First-principles data

Cu₂Hg₂SiSe₅ in C2, no. 5 | r²SCAN+rVV10 | net magnetic moment μ 0.00 μB/atom
Rh(CO₂)(CO₃) in P3, no. 143 | HSE06+D3 | calculated electronic band gap 2.44 eV